wurtzite Zn<sub>0.67</sub>Mg<sub>0.33</sub>O doped with Ce (2.08% of cation sites), charge-compensated by cation vacancies (2.08% of cation sites), stress-free, one quasi-random Zn30Mg16CeO48 cell by r2SCAN+rVV10 → effective coordination number of Ce 4.4